DFT results

| Formula | Space group | System | Theory | Remark | Result |
|---|---|---|---|---|---|
| bare tungsten(110) | - | reaction Ru(EtCp)2 → C14H17Ru* + H* (by C-H scission; Ru(EtCp)2 = bis(ethylcyclopentadienyl)ruthenium) at a full inhibitor layer of acetylacetone (enol) (bound by Hacac → C5H7O2* + ½ H2; 2.7 per nm²), in-plane cell area 1.48 nm² | r2SCAN+rVV10 | an unconfirmed saddle | r‡(C–H) for the reacting atoms 1.59 Å; r‡(H–W) for the reacting atoms 1.81 Å; r‡(C–W) for the reacting atoms 2.49 Å |
| CoSi$_{2}$ | Fm-3m | fluorite-type structure, under a constant hydrostatic pressure of 8 GPa, in shear on (001) along [110], other stresses relaxed, stress and strain counted from the hydrostatic state | RPBE | not checked against measurements; the structure may change to another form before the highest stress; in r2SCAN an instability sets in before the peak | theoretical strength in shear τ$_{th}$ (first local maximum of the Cauchy stress) 25.2 GPa; engineering shear strain at peak shear stress 35 % |
| HN(CH3)2 adsorbed on Mo/Si-terminated tetragonal MoSi2(110) | - | - | RPBE//rev-vdW-DF2 | the same calculation in rev-vdW-DF2 missed its lab check | adsorbate binding energy (negative = attractive) -0.50 eV; reaction energy to form it from the gases CH$_{4}$, NH$_{3}$ and H$_{2}$ 1.69 eV |
| gaseous ZrHCl3 | - | name: trichlorohydridozirconium | ωB97M-V//ωB97X-D3(BJ) | - | contribution of zirconium 4d atomic orbitals to the molecular orbital holding the excess electron in the relaxed anion 78 %; contribution of chlorine 3p atomic orbitals to the molecular orbital holding the excess electron in the relaxed anion 10 %; contribution of zirconium 5s atomic orbitals to the molecular orbital holding the excess electron in the relaxed anion 5 %; excess-electron orbital weight outside the occupied free-atom shells (relaxed anion) 7 %; rms radius of the added electron's orbital at the anion equilibrium geometry 1.6 Å |
| CH$_{3}$C(CH)OH adsorbed on the Rh (111) facet | - | - | optB88-vdW//rev-vdW-DF2 | the same calculation in rev-vdW-DF2 missed its lab check | reaction energy to form it from the gases CH$_{4}$, H$_{2}$O and H$_{2}$ 2.38 eV |
| amorphous InGaZnO4 of low density (5.53 g/cm³) | - | O atom (bonded to 1 In and 2 Ga at 1.84 to 2.18 Å) (the lower in coupling of 2 such), defect-free, quenched sample 4 | r2SCAN with semicore states | such values missed their lab check; a learned potential made the glass | ¹⁷O NMR quadrupolar coupling parameter C_Q 5.32 MHz |
| clean (0001) surface of ruthenium | - | surface Ru atom (bonded to 9 Ru, and to 2 C of the adsorbate; 0.1 Å above the adsorbate-free surface's top heavy atom) beside intact adsorbed hexafluorobutadiene, θ = 0.99 nm⁻² | r2SCAN on r2SCAN+rVV10 geometries | - | ground-state QTAIM charge of Ru 0.07 e; final-state Bader charge of Ru, including the core-hole charge -0.24 e |
| perovskite (CaTiO$_{3}$)_8 containing 4 substitutional Zr at Ti positions | - | single SQS, zero stress, space group P1, pseudocubic axes with a ≤ b ≤ c | r2SCAN+rVV10 | not checked against measurements | cell length a 3.909 Å; unit-cell edge length b 3.910 Å; c 3.924 Å; V/Z 59.96 Å³; average inter-octahedral bond angle at the shared anions 148.7 deg; largest departure of a unit-cell angle from 90° 1.6 deg |